Simulation summary

1. BaSn2TeSe2 in P-3m1: DD-r²SCANH with spin-orbit coupling calculated energy band gap 1.1 eV
2. (0001) rhombohedral MnHfO₃ surface in R-3, slab: large: the study of adsorption in HSE06+D4 (starting from r²SCAN's structures) CO adsorption energy (HSE06+D4) -0.43 eV
3. orthorhombic Ti₇Sn₃O₂₀ in Cmmm: hybrid DFT (HSE06) calculated energy band gap 3.3 eV
4. Ni5PdAl2 in P4/mmm: DFT (r2SCAN) mean atomic volume 12 A^3/atom